Compound  Space group  Functional  Log moment slope with log volume  Hydrostatic bulk modulus [GPa]
Co₃Al  Pmmn  DFT-r2SCAN  0.89  183
Ti2FeRh9  P4/mmm  DFT-r2SCAN  0.73  249
La₂WCrC₃  Cm  DFT-r2SCAN  3.37  115
La₂MgGa  P4/mmm  DFT-r2SCAN  -7.98  41.4
FeNiRhPd  Pmmm  DFT-r2SCAN  0.50  205
Hf₄TiZn₅  P4/mmm  DFT-r2SCAN  13.5  123
Ba₇In₃N₂  Cmmm  DFT-r2SCAN  -0.06  28.0
C₄H₁₄CoN₂O₆P₂  C2/c  r2SCAN+rVV10  0.01  21.0
PdCr₂Se₄  Fd-3m  DFT-r2SCAN  0.67  81.4
L12 Fe₃Ga  Pm-3m  DFT-r2SCAN  0.56  173
Cu₃PtO₆  R3  DFT-r2SCAN  0.08  202
Ba5LaSi6  Pnma  DFT-r2SCAN  1.07  34.6
Hf₄Fe₄Si₇  I4/mmm  DFT-r2SCAN  2.82  169
Mg₂NiCr₃S₈  R-3m  DFT-r2SCAN  0.42  87.9
ScCoGe  Pnma  DFT-r2SCAN  3.93  115
CrFeRh  I4mm  DFT-r2SCAN  0.86  160
ScHfAu  P4mm  DFT-r2SCAN  -0.01  108
TaFe2Pt  I-4m2  DFT-r2SCAN  1.07  211
La₃Zn₂Sn₂  Immm  DFT-r2SCAN  -1.61  57.9
ZrFe4Al8  I4/mmm  DFT-r2SCAN  1.64  129
CeRhSb  Pnma  DFT-r2SCAN  1.38  96.9
Ag3RhF8  C222  DFT-r2SCAN  0.73  27.2
YSc₅In₃  P6₃/mcm  DFT-r2SCAN  0.19  66.3
ScMg₂Ni₉  R-3m  DFT-r2SCAN  1.64  155